compound	system	functional	shortest bond length from V to the ligand's phenolic O [Å]	longest bond length from V to the ligand's phenolic O [Å]	V–O(oxido) bond length [Å]	shortest V–O(hydroxide) distance [Å]	longest V–OH bond length [Å]	V–OH2 bond length [Å]
[VO(C₆H₄O₂)(OH)₂(H₂O)]− in water	distorted octahedral, singlet, ligand bound by 2 phenolic O; ligand, in any protonation state: catecholate	B3LYP-D4/C-PCM with no outer waters	1.944	1.952	1.595	1.834	1.839	2.788